{"compound": "In2GaN3", "space_group": "P3m1", "method": "r²SCAN", "theoretical band gap Eg [eV]": 0.22}
{"compound": "BaSr₃O₄", "space_group": "Pm3̄m", "method": "r²SCAN", "theoretical band gap Eg [eV]": 2.93}
{"compound": "1T-PtS₂", "observed": "band gap = 0.95 eV (layer-type structure)", "method": "rVV10", "theoretical band gap Eg [eV]": 0.32}
{"compound": "TaNi2", "space_group": "P6/mmm", "system": "on the lattice of MoNi2", "method": "HISS", "theoretical band gap Eg [eV]": 0.00}
{"compound": "beta-ZrSi", "space_group": "Cmcm", "observed": "ZrSi (B27, Pnma): band gap = 0 eV (metallic, no gap)", "method": "HSEsol", "theoretical band gap Eg [eV]": 0.00}
{"compound": "Ti₃C₂", "space_group": "R3̄c", "method": "r2SCAN+SOC", "theoretical band gap Eg [eV]": 0.00}
{"compound": "Zn₄As₂IBr", "space_group": "I4̄", "system": "+0.8% equibiaxial strain in (100)", "method": "PBEsol+D3(BJ)", "theoretical band gap Eg [eV]": 1.10}
{"compound": "Sc3Zn2Ge", "space_group": "P-3m1", "method": "WC", "theoretical band gap Eg [eV]": 0.00}
{"compound": "Zn3InAlS6", "space_group": "R3", "method": "MN15-L", "theoretical band gap Eg [eV]": 2.81}
{"compound": "CuGePS", "space_group": "R3m", "method": "HISS", "theoretical band gap Eg [eV]": 1.02}
{"compound": "Zr₃Pd₄Bi₄", "space_group": "I4̄2m", "method": "evGW@r2SCAN", "theoretical band gap Eg [eV]": 0.68}
{"compound": "Mg₃Zn₃S₂Te₃Se", "space_group": "Cm", "system": "+2% strain applied along the [010] axis", "method": "HSE06", "theoretical band gap Eg [eV]": 2.53}
{"compound": "Cr₃Ru", "space_group": "Immm", "observed": "Cr3Ru (Cr3Si type, Pm-3n): band gap = 0 eV (a metal, no gap)", "method": "PBEsol", "theoretical band gap Eg [eV]": 0.00}
{"compound": "CaAgSeI", "space_group": "R3̄m", "system": "in the unit cell of CaAgTeI", "method": "DSH", "theoretical band gap Eg [eV]": 3.39}
{"compound": "wurtzite MgTe", "observed": "band gap = 3.49 eV (β, wurtzite, direct)", "method": "QSGW", "theoretical band gap Eg [eV]": 4.43}
{"compound": "ZnCu₃O₄", "space_group": "Pmm2", "method": "HSE06", "remark": "doubtful", "theoretical band gap Eg [eV]": 1.35}